Computed values

## Pb4S2SeTe (Pmm2), at 2 GPa
rev-vdW-DF2 results
volume: 27.5 Å³ per atom